orthorhombic Si₂CN₄ (silicon carbodiimide nitride) (space group Aea2, No. 41), Bi_Si defect
functional: HSE06 hybrid DFT
distance from the Bi atom to its nearest neighbour, N (charge -2): 2.24 Å
displacement of the Bi atom from the lattice site (charge -2): 1.09 Å
distance from the Bi atom to its nearest neighbour, N (charge -3): 2.24 Å
displacement of the Bi atom from the lattice site (charge -3): 1.25 Å